Calculated properties

[sX-LDA] orthorhombic C₃N (space group Cmmm): calculated HOMO-LUMO gap = 0.059 eV
[HSE06] monoclinic PdPt₃P₂Te₆ (space group C2/m): calculated bandgap = 0.00 eV
[HSEsol] hexagonal Zr₅Sn₃C (space group P6₃/mcm): density of states N(E) averaged over approximately EF ± 0.4 eV = 0.438 states/eV per atom
[r²SCAN] Co2PtNi3 (space group R-3m), (0001) surface, 12.4 Å film: E_vac − EF = 4.81 eV
[r²SCAN] orthorhombic CaLa₂AgAu₅ (space group Amm2): mass density = 10.85 g cm⁻³, average nearest-neighbour interatomic distance = 2.885 Å, length of lattice vector a = 3.700 Å, unit cell dimension b = 14.40 Å, lattice parameter c = 8.102 Å, mean bond length at the Ag site for 3-fold coordination = 2.694 Å
[OFR2] YZn2Al2 (space group I4/mmm), In substituting for Al, 1 in 10: density of states N(E) averaged over approximately EF ± 0.4 eV = 0.274 states/eV per atom
[PET-OMAD-S (machine-learned potential)] tetragonal La₃W₂N₆ (space group I4/mmm), (101) facet, slab thickness = 3.9 Å: surface formation energy = 1.01 J m⁻²
[LDA] rhombohedral Nb₃N₂ (space group R3̄c) (remark: doubtful: it includes the strain energy of another functional's geometry): ΔEf = -1.50 eV/atom